| Compound | System | Theory | Remark | ¹²⁵Te isotropic hyperfine coupling constant A_iso [MHz] | Anisotropic ¹²⁵Te hyperfine constant b (A∥ = a + 2b) [MHz] |
|---|---|---|---|---|---|
| GaAs | tellurium dopant on an arsenic site adjacent to arsenic on the gallium site, charge 0, spin 1/2, about C3v symmetry, nucleus: Te with 3 Ga at 2.63 Å, part of the defect, 3.43 Å from the atom with the most spin | PBEsol on HSE06 geometries | the isotropic part lacks core polarization; in a test radical the isotropic part was over 25% off the all-electron value | -20.5 | -16.7 |